Calculated properties

At the MACE-MPA-0 (machine-learned potential) level, monoclinic Ga2Al2N3Sb (space group Pm) shows a volume of 14.9 Å³/atom.